Calculated properties

Task: estimate the r2SCAN meta-GGA result for Mo3P2 (space group #62).
Answer: N_4d(EF) of Mo in states/(eV·Mo atom) 0.80 and N_3p(EF) of P in states/(eV·P atom) 0.10

Q: What does r2SCAN meta-GGA give for Sr2MgPt2 (space group #71)?
A: The N_4d(EF) of Sr in states/(eV·Sr atom) is 0.46 and the N_5d(EF) of Pt in states/(eV·Pt atom) is 0.16.

Q: What does r2SCAN+rVV10 give for Fr2CrAs2 (space group Ibam)?
A: The N_3d(EF) of Cr in states/(eV·Cr atom) is 0.96, the N_4s(EF) of As in states/(eV·As atom) is 0.005 and the N_4p(EF) of As in states/(eV·As atom) is 1.01.

Task: estimate the r2SCAN meta-GGA result for SrMg2ZnSi (space group I4mm).
Answer: N_4d(EF) of Sr in states/(eV·Sr atom) 0.42, N_3d(EF) of Zn in states/(eV·Zn atom) 0.005 and N_3p(EF) of Si in states/(eV·Si atom) 0.29

Task: estimate the r2SCAN meta-GGA result for VPd14Zn (space group #123).
Answer: N_3d(EF) of V in states/(eV·V atom) 1.98, N_4d(EF) of Pd in states/(eV·Pd atom) 0.98 and N_3d(EF) of Zn in states/(eV·Zn atom) 0.011

Task: estimate the r2SCAN meta-GGA result for PdAu6Zn2 (space group C2/m).
Answer: N_4d(EF) of Pd in states/(eV·Pd atom) 0.20, N_5d(EF) of Au in states/(eV·Au atom) 0.072 and N_3d(EF) of Zn in states/(eV·Zn atom) 0.005

Task: estimate the r2SCAN meta-GGA result for Fe2CoRh9 (space group #123).
Answer: N_3d(EF) of Fe in states/(eV·Fe atom) 0.45, N_3d(EF) of Co in states/(eV·Co atom) 0.70 and N_4d(EF) of Rh in states/(eV·Rh atom) 0.80

Task: estimate the r2SCAN meta-GGA result for Sr2Au3ZnAl4 (space group #115).
Answer: N_4d(EF) of Sr in states/(eV·Sr atom) 0.54, N_5d(EF) of Au in states/(eV·Au atom) 0.086, N_3d(EF) of Zn in states/(eV·Zn atom) 0.013 and N_3p(EF) of Al in states/(eV·Al atom) 0.52

Task: estimate the r2SCAN meta-GGA result for Ca3Zr2NbN6 (space group #12).
Answer: N_3d(EF) of Ca in states/(eV·Ca atom) 0.15, N_4d(EF) of Zr in states/(eV·Zr atom) 0.27, N_4d(EF) of Nb in states/(eV·Nb atom) 0.55 and N_2p(EF) of N in states/(eV·N atom) 0.067

Q: What does r2SCAN+rVV10 give for Ba6NiPt2 (space group #12)?
A: The N_5d(EF) of Ba in states/(eV·Ba atom) is 0.45, the N_3d(EF) of Ni in states/(eV·Ni atom) is 0.075 and the N_5d(EF) of Pt in states/(eV·Pt atom) is 0.028.

Q: What does r2SCAN meta-GGA give for PdGa3 (space group Cmcm)?
A: The N_4d(EF) of Pd in states/(eV·Pd atom) is 0.12, the N_4s(EF) of Ga in states/(eV·Ga atom) is 0.063 and the N_4p(EF) of Ga in states/(eV·Ga atom) is 0.20.

Q: What does r2SCAN meta-GGA give for Sr4AgN (space group #14)?
A: The N_4d(EF) of Sr in states/(eV·Sr atom) is 0.47, the N_4d(EF) of Ag in states/(eV·Ag atom) is 0.012 and the N_2p(EF) of N in states/(eV·N atom) is 0.16.

Q: What does r2SCAN meta-GGA give for Cu3Sn4O12 (space group #204)?
A: The N_3d(EF) of Cu in states/(eV·Cu atom) is 1.43, the N_5s(EF) of Sn in states/(eV·Sn atom) is 0.020, the N_5p(EF) of Sn in states/(eV·Sn atom) is 0.052 and the N_2p(EF) of O in states/(eV·O atom) is 0.52.

Q: What does r2SCAN meta-GGA give for Sr2Pt4AgAs3 (space group #115)?
A: The N_4d(EF) of Sr in states/(eV·Sr atom) is 0.28, the N_5d(EF) of Pt in states/(eV·Pt atom) is 0.39, the N_4d(EF) of Ag in states/(eV·Ag atom) is 0.062, the N_4s(EF) of As in states/(eV·As atom) is 0.061 and the N_4p(EF) of As in states/(eV·As atom) is 0.41.

Q: What does r2SCAN meta-GGA give for ZrTi2Ni3PdAs4 (space group Pm)?
A: The N_4d(EF) of Zr in states/(eV·Zr atom) is 0.25, the N_3d(EF) of Ti in states/(eV·Ti atom) is 0.43, the N_3d(EF) of Ni in states/(eV·Ni atom) is 0.18, the N_4d(EF) of Pd in states/(eV·Pd atom) is 0.080, the N_4s(EF) of As in states/(eV·As atom) is 0.005 and the N_4p(EF) of As in states/(eV·As atom) is 0.063.

Task: estimate the r2SCAN meta-GGA result for CaCuAu4Ga2 (space group #166).
Answer: N_3d(EF) of Ca in states/(eV·Ca atom) 0.30, N_3d(EF) of Cu in states/(eV·Cu atom) 0.10, N_5d(EF) of Au in states/(eV·Au atom) 0.090, N_4s(EF) of Ga in states/(eV·Ga atom) 0.11 and N_4p(EF) of Ga in states/(eV·Ga atom) 0.45